DD-RSH-CAM gives a tellurium substitutional on magnesium (Te_Mg) (site 2 of 3) in wadsleyite (Mg₂SiO₄) (sublattice concentration 1/16) a theoretical largest eigenvalue gap in the neighborhood of the Fermi level of 4.973 eV and a theoretical energy separation between the highest filled and lowest empty states of 4.973 eV. In experiments on undoped Mg2SiO4 (forsterite, Pnma), the band gap is 8.8 eV (298 K, approximate value).
HSE06 hybrid DFT predicts that an oxygen substitutional on fluorine (O_F) (site 3 of 3) in Sn₂BaF₅I in Pmma (sublattice concentration 1/20) has a theoretical largest eigenvalue gap in the neighborhood of the Fermi level of 3.006 eV and a theoretical energy separation between the highest filled and lowest empty states of 0.000 eV.